Computed values

Ca2TiO4 [Pnma] | r2SCAN | r2SCAN-calculated ε_inf 3.26